Calculations on tetragonal NiZnAl4(110) surface (space group #141) (8.2 Å film) with BEEF-vdW yield a work function of 4.63 eV.